the cleavage of the Si–N bond by aqueous F⁻ in the Si(OH)3-NHBH2 cluster model of SiBN (3 further explicit waters, etchant at 1 mol/L, associative path) was studied in ωB97M-V/C-PCM//B3LYP-D4 (remark: this method missed its lab check), where its reactant-complex free energy at 25 °C, referenced to the free reactants equals 1.7 kJ mol⁻¹, its free energy of the Si–F bond-forming transition state TS1 relative to the isolated reactants at 25 °C equals 37.3 kJ mol⁻¹, its G(adduct intermediate) − G(separated reactants) at 25 °C equals 22.3 kJ mol⁻¹, its ΔG_TS2 (Si-N breaking + H transfer, T = 25 °C, relative to the free reactants) equals 84.2 kJ mol⁻¹ and its relative Gibbs energy of the post-reaction complex (25 °C, separated reactants as zero) equals -20.0 kJ mol⁻¹.
Within ωB97M-V/SMD//B3LYP-D4, the aqueous cleavage of the Ge-O bond of GeH(GeH3)2-OH (a cluster model of germanium) by HF2⁻ (3 further explicit waters, etchant at 1 mol/L, associative path) (remark: this method missed its lab check) is found to have a reactant-complex free energy at 25 °C, referenced to the free reactants of 19.9 kJ mol⁻¹, a Gibbs activation energy ΔG‡ of TS1 measured from the separate reactants (2 H transfers with formation of the Ge-F bond, 25 °C) of 45.0 kJ mol⁻¹, a Gibbs free energy of the first intermediate (adduct) relative to the separated reactants at 25 °C of 36.5 kJ mol⁻¹, a ΔG(TS2, 2 H transfers) vs. separated reactants at 25 °C of 49.3 kJ mol⁻¹, a free energy of intermediate 2 (an adduct) with respect to the isolated reactants at 25 °C of 21.6 kJ mol⁻¹ and a relative Gibbs energy of the post-reaction complex (25 °C, separated reactants as zero) of 7.5 kJ mol⁻¹.
Within PBE0-D3(BJ)/SMD//B3LYP-D4, the scission of the Si-N bond of Si(NH2)3-NHSiH3 (a Si3N4 model cluster) by OH⁻ in aqueous solution (3 further explicit waters, etchant at 1 mol/L, associative path) (remark: this method missed its lab check) is found to have a reactant-complex free energy at 25 °C, referenced to the free reactants of 23.7 kJ mol⁻¹, a free energy of the Si–O bond-forming transition state TS1 relative to the isolated reactants at 25 °C of 67.1 kJ mol⁻¹, a Gibbs free energy of the first intermediate (adduct) relative to the separated reactants at 25 °C of 40.4 kJ mol⁻¹, a TS2 free energy referenced to the free reactants (H-transfer step, T = 25 °C) of 61.8 kJ mol⁻¹, a free energy of intermediate 2 (an adduct) with respect to the isolated reactants at 25 °C of 63.8 kJ mol⁻¹ and a relative Gibbs energy of the post-reaction complex (25 °C, separated reactants as zero) of -13.7 kJ mol⁻¹.
Ge–Ge bond cleavage in GeH2(GeH3)-GeH3 (Ge cluster model) by H2O, assisted by H3PO4, in aqueous solution (3 further explicit waters, etchant at 1 mol/L, direct path with no adduct) was studied in ωB97M-V/SMD//B3LYP-D4 (remark: this method missed its lab check), where its reactant-complex free energy at 25 °C, referenced to the free reactants equals 27.6 kJ mol⁻¹, its free energy of activation for step 1 (Ge-Ge bond rupture with Ge-O bond formation) relative to the separate reactants at 25 °C equals 178.0 kJ mol⁻¹, its ΔG(separated reactants → intermediate) at 25 °C, with the bond cleaved and a new substituent on the central atom equals 160.5 kJ mol⁻¹ and its relative Gibbs energy of the post-reaction complex (25 °C, separated reactants as zero) equals 44.7 kJ mol⁻¹.